DFT results

GGA-PBEsol gives NiFe2Se4 (C2/m, no. 12) a volume of 16 Å³/atom.